tetragonal MoGe₂, (101)-oriented surface, film thickness 12.4 Å by GGA-PBE => density of states within about 0.2 eV of the Fermi level 0.536 states/eV per atom
CsRb intermetallic in P2₁/m, (010)-oriented surface, film thickness 8.4 Å by GGA-PBEsol (remark: doubtful: the k-mesh, or the interpolation on it, may be too coarse) => density of states within about 0.2 eV of the Fermi level 0.963 states/eV per atom
In in I-43d, (001) surface, 9.0 Å film by r²SCAN (remark: doubtful) => density of states within about 0.2 eV of the Fermi level 0.408 states/eV per atom
ZrTa2C3 in P-3m1, (10-10) surface, 8.3 Å film by r²SCAN => density of states within about 0.2 eV of the Fermi level 0.284 states/eV per atom
hcp Ir in P63/mmc, (11-20) surface, 8.3 Å film by GGA-PBE => density of states within about 0.2 eV of the Fermi level 1.191 states/eV per atom
CdI2-type NiTe₂, (101̄0)-oriented surface, film thickness 10.0 Å by GGA-PBEsol => density of states within about 0.2 eV of the Fermi level 0.598 states/eV per atom
calcium lanthanum copper germanide (CaLaCu₄Ge₄) in C2/m, (010)-oriented surface, film thickness 8.4 Å by optB88-vdW => density of states within about 0.2 eV of the Fermi level 0.441 states/eV per atom
C49 HfSi₂, (001)-oriented surface, film thickness 9.1 Å by GGA-PBEsol => density of states within about 0.2 eV of the Fermi level 0.339 states/eV per atom
ThTl₃ intermetallic in Pm3̄m, (111)-oriented surface, film thickness 11.0 Å by GGA-PBEsol (remark: doubtful) => density of states within about 0.2 eV of the Fermi level 0.436 states/eV per atom
NiFe intermetallic, thin (001)-oriented layer, thickness ≈ 8 Å, indexed as {311} in the underlying cubic cell, Mn substituted for the outermost Fe by r²SCAN => density of states within about 0.2 eV of the Fermi level 0.619 states/eV per atom, spin polarisation near the Fermi level -51.99 %, largest spin moment on one atom 3.914 μB
zirconium titanium silicide (ZrTiSi₂) in Pmn2₁, (100)-oriented surface, film thickness 7.5 Å by GGA-PBE => density of states within about 0.2 eV of the Fermi level 0.602 states/eV per atom
W2FeB2 in Immm, (100) surface, 11.1 Å film by GGA-PBE (remark: doubtful) => density of states within about 0.2 eV of the Fermi level 0.745 states/eV per atom
TiTaRu₂ intermetallic in Fm3̄m by LDA (VWN) (remark: doubtful) => density of states within about 0.2 eV of the Fermi level 0.898 states/eV per atom
GaAl₆ intermetallic in C2/m, (100)-oriented surface, film thickness 4.7 Å by LDA => density of states within about 0.2 eV of the Fermi level 0.453 states/eV per atom
Ga2Al2N3As in Cm by r²SCAN+SOC => density of states within about 0.2 eV of the Fermi level 0.046 states/eV per atom
ZnPbNP in P3m1, (112̄0)-oriented surface, film thickness 5.7 Å by PBE+D3(BJ) (remark: doubtful) => density of states within about 0.2 eV of the Fermi level 0.278 states/eV per atom